Relaxed structures from a DFT study of SiHF3 adsorbed on Rh(100)

They can include metastable forms and reference structures, such as a clean host or a free molecule. Learned potentials proposed many of the starting structures, and made any amorphous part.

A slab (F3HRh80Si), relaxed in rev-vdW-DF2 with the first 48 atoms held:
85
Lattice="10.7803 0 0 0 10.7803 0 0 0 25" pbc="T T F"
Rh 0 0 6
Rh 2.695 0 6
Rh 5.39 0 6
Rh 8.085 0 6
Rh 0 2.695 6
Rh 2.695 2.695 6
Rh 5.39 2.695 6
Rh 8.085 2.695 6
Rh 0 5.39 6
Rh 2.695 5.39 6
Rh 5.39 5.39 6
Rh 8.085 5.39 6
Rh 0 8.085 6
Rh 2.695 8.085 6
Rh 5.39 8.085 6
Rh 8.085 8.085 6
Rh 1.347 1.347 7.906
Rh 4.043 1.347 7.906
Rh 6.738 1.347 7.906
Rh 9.433 1.347 7.906
Rh 1.347 4.043 7.906
Rh 4.043 4.043 7.906
Rh 6.738 4.043 7.906
Rh 9.433 4.043 7.906
Rh 1.347 6.738 7.906
Rh 4.043 6.738 7.906
Rh 6.738 6.738 7.906
Rh 9.433 6.738 7.906
Rh 1.347 9.433 7.906
Rh 4.043 9.433 7.906
Rh 6.738 9.433 7.906
Rh 9.433 9.433 7.906
Rh 0 0 9.811
Rh 2.695 0 9.811
Rh 5.39 0 9.811
Rh 8.085 0 9.811
Rh 0 2.695 9.811
Rh 2.695 2.695 9.811
Rh 5.39 2.695 9.811
Rh 8.085 2.695 9.811
Rh 0 5.39 9.811
Rh 2.695 5.39 9.811
Rh 5.39 5.39 9.811
Rh 8.085 5.39 9.811
Rh 0 8.085 9.811
Rh 2.695 8.085 9.811
Rh 5.39 8.085 9.811
Rh 8.085 8.085 9.811
Rh 1.347 1.347 11.734
Rh 4.042 1.347 11.733
Rh 6.738 1.348 11.734
Rh 9.433 1.348 11.734
Rh 1.348 4.043 11.734
Rh 4.044 4.043 11.735
Rh 6.737 4.042 11.735
Rh 9.433 4.043 11.734
Rh 1.348 6.738 11.734
Rh 4.043 6.737 11.734
Rh 6.738 6.737 11.734
Rh 9.433 6.738 11.733
Rh 1.347 9.433 11.734
Rh 4.042 9.433 11.734
Rh 6.738 9.433 11.733
Rh 9.433 9.433 11.734
Rh 0 0 13.557
Rh 2.695 0 13.557
Rh 8.085 0 13.557
Rh 0.001 2.695 13.557
Rh 2.694 2.695 13.556
Rh 5.39 2.694 13.559
Rh 8.086 2.694 13.558
Rh 0 5.39 13.557
Rh 2.694 5.39 13.557
Rh 5.39 5.391 13.56
Rh 8.087 5.392 13.555
Rh 0 8.085 13.557
Rh 2.695 8.085 13.557
Rh 5.39 8.086 13.556
Rh 8.085 8.085 13.557
Rh 5.39 10.779 13.556
F 5.438 2.691 16.738
F 7.82 3.669 16.819
F 5.781 5.245 16.767
Si 6.33 3.865 17.326
H 6.283 3.854 18.792

A slab (F3HRh80Si), relaxed in rev-vdW-DF2 with the first 48 atoms held:
85
Lattice="10.7803 0 0 0 10.7803 0 0 0 25" pbc="T T F"
Rh 0 0 6
Rh 2.695 0 6
Rh 5.39 0 6
Rh 8.085 0 6
Rh 0 2.695 6
Rh 2.695 2.695 6
Rh 5.39 2.695 6
Rh 8.085 2.695 6
Rh 0 5.39 6
Rh 2.695 5.39 6
Rh 5.39 5.39 6
Rh 8.085 5.39 6
Rh 0 8.085 6
Rh 2.695 8.085 6
Rh 5.39 8.085 6
Rh 8.085 8.085 6
Rh 1.347 1.347 7.906
Rh 4.043 1.347 7.906
Rh 6.738 1.347 7.906
Rh 9.433 1.347 7.906
Rh 1.347 4.043 7.906
Rh 4.043 4.043 7.906
Rh 6.738 4.043 7.906
Rh 9.433 4.043 7.906
Rh 1.347 6.738 7.906
Rh 4.043 6.738 7.906
Rh 6.738 6.738 7.906
Rh 9.433 6.738 7.906
Rh 1.347 9.433 7.906
Rh 4.043 9.433 7.906
Rh 6.738 9.433 7.906
Rh 9.433 9.433 7.906
Rh 0 0 9.811
Rh 2.695 0 9.811
Rh 5.39 0 9.811
Rh 8.085 0 9.811
Rh 0 2.695 9.811
Rh 2.695 2.695 9.811
Rh 5.39 2.695 9.811
Rh 8.085 2.695 9.811
Rh 0 5.39 9.811
Rh 2.695 5.39 9.811
Rh 5.39 5.39 9.811
Rh 8.085 5.39 9.811
Rh 0 8.085 9.811
Rh 2.695 8.085 9.811
Rh 5.39 8.085 9.811
Rh 8.085 8.085 9.811
Rh 1.346 1.345 11.729
Rh 6.735 1.349 11.742
Rh 9.432 1.346 11.739
Rh 4.046 1.35 11.734
Rh 1.346 4.045 11.729
Rh 4.046 4.04 11.734
Rh 6.735 4.041 11.741
Rh 9.432 4.044 11.739
Rh 1.344 6.737 11.73
Rh 4.041 6.737 11.727
Rh 6.739 6.734 11.731
Rh 9.428 6.734 11.735
Rh 1.344 9.433 11.73
Rh 4.041 9.433 11.727
Rh 6.739 9.437 11.731
Rh 9.428 9.436 11.735
Rh 2.686 2.695 13.547
Rh 2.695 0 13.554
Rh 0.017 2.696 13.567
Rh 5.365 2.696 13.575
Rh 0.007 5.399 13.557
Rh 2.695 5.39 13.555
Rh 5.382 5.404 13.553
Rh 8.08 5.404 13.564
Rh 2.694 8.085 13.554
Rh 5.389 8.085 13.553
Rh 8.083 8.085 13.553
Rh 10.779 8.085 13.555
Rh 0.007 10.771 13.557
Rh 5.382 10.766 13.553
Rh 8.08 10.767 13.565
Rh 8.057 2.695 13.679
H 9.42 2.708 14.718
Si 7.316 2.666 15.857
F 5.714 2.653 16.161
F 7.84 1.384 16.667
F 7.822 3.941 16.689

A slab (F3HRh80Si), relaxed in rev-vdW-DF2 with the first 48 atoms held:
85
Lattice="10.7803 0 0 0 10.7803 0 0 0 25" pbc="T T F"
Rh 0 0 6
Rh 2.695 0 6
Rh 5.39 0 6
Rh 8.085 0 6
Rh 0 2.695 6
Rh 2.695 2.695 6
Rh 5.39 2.695 6
Rh 8.085 2.695 6
Rh 0 5.39 6
Rh 2.695 5.39 6
Rh 5.39 5.39 6
Rh 8.085 5.39 6
Rh 0 8.085 6
Rh 2.695 8.085 6
Rh 5.39 8.085 6
Rh 8.085 8.085 6
Rh 1.347 1.347 7.906
Rh 4.043 1.347 7.906
Rh 6.738 1.347 7.906
Rh 9.433 1.347 7.906
Rh 1.347 4.043 7.906
Rh 4.043 4.043 7.906
Rh 6.738 4.043 7.906
Rh 9.433 4.043 7.906
Rh 1.347 6.738 7.906
Rh 4.043 6.738 7.906
Rh 6.738 6.738 7.906
Rh 9.433 6.738 7.906
Rh 1.347 9.433 7.906
Rh 4.043 9.433 7.906
Rh 6.738 9.433 7.906
Rh 9.433 9.433 7.906
Rh 0 0 9.811
Rh 2.695 0 9.811
Rh 5.39 0 9.811
Rh 8.085 0 9.811
Rh 0 2.695 9.811
Rh 2.695 2.695 9.811
Rh 5.39 2.695 9.811
Rh 8.085 2.695 9.811
Rh 0 5.39 9.811
Rh 2.695 5.39 9.811
Rh 5.39 5.39 9.811
Rh 8.085 5.39 9.811
Rh 0 8.085 9.811
Rh 2.695 8.085 9.811
Rh 5.39 8.085 9.811
Rh 8.085 8.085 9.811
Rh 1.347 1.348 11.734
Rh 4.043 1.347 11.734
Rh 6.738 1.347 11.734
Rh 9.433 1.348 11.734
Rh 1.347 4.043 11.735
Rh 4.042 4.043 11.734
Rh 6.738 4.043 11.733
Rh 9.433 4.043 11.734
Rh 1.348 6.737 11.735
Rh 4.043 6.738 11.734
Rh 6.737 6.738 11.734
Rh 9.432 6.738 11.733
Rh 1.348 9.433 11.734
Rh 4.043 9.433 11.734
Rh 6.738 9.433 11.734
Rh 9.432 9.433 11.734
Rh 0 -0.001 13.557
Rh 2.695 0 13.557
Rh 5.39 0 13.557
Rh 8.085 0 13.557
Rh 2.697 2.694 13.556
Rh 5.39 2.695 13.557
Rh 8.085 2.696 13.557
Rh 10.779 2.694 13.558
Rh -0.001 5.391 13.559
Rh 2.696 5.391 13.56
Rh 5.391 5.39 13.556
Rh 8.084 5.39 13.556
Rh 0 8.086 13.556
Rh 2.695 8.086 13.557
Rh 5.39 8.085 13.557
Rh 8.086 8.085 13.557
F 10.766 5.344 16.732
F 1.076 3.011 16.824
F 2.553 5.122 16.76
Si 1.201 4.511 17.323
H 1.189 4.566 18.789

A slab (F3HRh80Si), relaxed in rev-vdW-DF2 with the first 48 atoms held:
85
Lattice="10.7803 0 0 0 10.7803 0 0 0 25" pbc="T T F"
Rh 0 0 6
Rh 2.695 0 6
Rh 5.39 0 6
Rh 8.085 0 6
Rh 0 2.695 6
Rh 2.695 2.695 6
Rh 5.39 2.695 6
Rh 8.085 2.695 6
Rh 0 5.39 6
Rh 2.695 5.39 6
Rh 5.39 5.39 6
Rh 8.085 5.39 6
Rh 0 8.085 6
Rh 2.695 8.085 6
Rh 5.39 8.085 6
Rh 8.085 8.085 6
Rh 1.347 1.347 7.906
Rh 4.043 1.347 7.906
Rh 6.738 1.347 7.906
Rh 9.433 1.347 7.906
Rh 1.347 4.043 7.906
Rh 4.043 4.043 7.906
Rh 6.738 4.043 7.906
Rh 9.433 4.043 7.906
Rh 1.347 6.738 7.906
Rh 4.043 6.738 7.906
Rh 6.738 6.738 7.906
Rh 9.433 6.738 7.906
Rh 1.347 9.433 7.906
Rh 4.043 9.433 7.906
Rh 6.738 9.433 7.906
Rh 9.433 9.433 7.906
Rh 0 0 9.811
Rh 2.695 0 9.811
Rh 5.39 0 9.811
Rh 8.085 0 9.811
Rh 0 2.695 9.811
Rh 2.695 2.695 9.811
Rh 5.39 2.695 9.811
Rh 8.085 2.695 9.811
Rh 0 5.39 9.811
Rh 2.695 5.39 9.811
Rh 5.39 5.39 9.811
Rh 8.085 5.39 9.811
Rh 0 8.085 9.811
Rh 2.695 8.085 9.811
Rh 5.39 8.085 9.811
Rh 8.085 8.085 9.811
Rh 1.351 1.348 11.73
Rh 9.435 1.349 11.727
Rh 4.047 1.351 11.735
Rh 6.736 1.352 11.731
Rh 1.349 4.04 11.729
Rh 4.043 4.041 11.739
Rh 6.74 4.045 11.741
Rh 9.43 4.045 11.734
Rh 1.349 6.741 11.729
Rh 4.043 6.74 11.739
Rh 6.74 6.737 11.742
Rh 9.43 6.735 11.734
Rh 1.351 9.432 11.73
Rh 4.047 9.429 11.735
Rh 6.736 9.429 11.731
Rh 9.435 9.432 11.727
Rh 0.009 5.39 13.547
Rh 0.001 0 13.554
Rh 2.697 0 13.555
Rh 5.393 0 13.553
Rh 8.086 0 13.553
Rh 0 2.696 13.555
Rh 2.688 2.686 13.557
Rh 5.395 2.682 13.564
Rh 8.093 2.682 13.553
Rh 2.679 5.39 13.568
Rh 8.111 5.389 13.575
Rh 0 8.085 13.554
Rh 2.688 8.095 13.557
Rh 5.395 8.1 13.565
Rh 8.093 8.099 13.553
Rh 5.418 5.391 13.679
H 4.055 5.383 14.718
Si 6.161 5.441 15.856
F 7.763 5.441 16.161
F 5.65 6.74 16.648
F 5.641 4.184 16.706

A slab (F3HRh80Si), relaxed in rev-vdW-DF2 with the first 48 atoms held:
85
Lattice="10.7803 0 0 0 10.7803 0 0 0 25" pbc="T T F"
Rh 0 0 6
Rh 2.695 0 6
Rh 5.39 0 6
Rh 8.085 0 6
Rh 0 2.695 6
Rh 2.695 2.695 6
Rh 5.39 2.695 6
Rh 8.085 2.695 6
Rh 0 5.39 6
Rh 2.695 5.39 6
Rh 5.39 5.39 6
Rh 8.085 5.39 6
Rh 0 8.085 6
Rh 2.695 8.085 6
Rh 5.39 8.085 6
Rh 8.085 8.085 6
Rh 1.347 1.347 7.906
Rh 4.043 1.347 7.906
Rh 6.738 1.347 7.906
Rh 9.433 1.347 7.906
Rh 1.347 4.043 7.906
Rh 4.043 4.043 7.906
Rh 6.738 4.043 7.906
Rh 9.433 4.043 7.906
Rh 1.347 6.738 7.906
Rh 4.043 6.738 7.906
Rh 6.738 6.738 7.906
Rh 9.433 6.738 7.906
Rh 1.347 9.433 7.906
Rh 4.043 9.433 7.906
Rh 6.738 9.433 7.906
Rh 9.433 9.433 7.906
Rh 0 0 9.811
Rh 2.695 0 9.811
Rh 5.39 0 9.811
Rh 8.085 0 9.811
Rh 0 2.695 9.811
Rh 2.695 2.695 9.811
Rh 5.39 2.695 9.811
Rh 8.085 2.695 9.811
Rh 0 5.39 9.811
Rh 2.695 5.39 9.811
Rh 5.39 5.39 9.811
Rh 8.085 5.39 9.811
Rh 0 8.085 9.811
Rh 2.695 8.085 9.811
Rh 5.39 8.085 9.811
Rh 8.085 8.085 9.811
Rh 1.348 1.347 11.734
Rh 4.043 1.347 11.734
Rh 6.737 1.348 11.734
Rh 9.432 1.348 11.733
Rh 1.347 4.043 11.734
Rh 4.043 4.042 11.734
Rh 6.738 4.043 11.734
Rh 9.432 4.043 11.734
Rh 1.347 6.739 11.735
Rh 4.043 6.737 11.733
Rh 6.738 6.737 11.734
Rh 9.433 6.738 11.734
Rh 1.348 9.432 11.735
Rh 4.042 9.433 11.734
Rh 6.738 9.433 11.733
Rh 9.433 9.433 11.734
Rh 2.696 0.001 13.558
Rh 5.391 0 13.557
Rh 8.085 0 13.557
Rh 10.778 0.002 13.555
Rh 0 2.695 13.557
Rh 2.695 2.696 13.557
Rh 5.39 2.695 13.557
Rh 8.085 2.695 13.557
Rh 0 5.389 13.557
Rh 2.695 5.389 13.556
Rh 5.39 5.391 13.557
Rh 8.086 5.391 13.557
Rh -0.001 8.085 13.56
Rh 2.696 8.085 13.559
Rh 5.392 8.085 13.556
Rh 8.084 8.085 13.556
F 2.708 8.161 16.741
F 0.154 8.502 16.768
F 1.728 10.543 16.814
Si 1.534 9.055 17.326
H 1.543 9.013 18.792
